Calculated properties

Q: What does HSE06 hybrid DFT give for Al₅As₃PSb (Cm, no. 8) (remark: doubtful: it includes the strain energy of another functional's geometry)?
A: The alloy formation enthalpy from the Imm2 parent compounds Al₅As₄Sb and Al₅P₄Sb is 2.297 meV per atom.